With r2SCAN, we obtain for a Ga atom (bonded to 4 O; 3.08 Å from the defect) at interstitial H (charge -1; as H on metal; nearest metals Zn at 1.6 Å, Zn at 2.0 Å, Zn at 2.6 Å, Ga at 3.1 Å and Ga at 3.2 Å) in a-InGaZnO$_4$ (low density, 5.53 g/cc) (remark: not checked against measurements; a learned potential made the glass; usually not the lowest form at this charge; without the cell's charged background, about 0.2 eV higher per unit of positive charge; with the core hole its sign may differ) an initial-state Ga 1s core-level shift (CLS) from the mean Ga binding energy in the defect-free film of -0.07 eV and an initial-state Ga 1s core-level shift (CLS) from the same atom's binding energy in the pristine structure of -0.04 eV.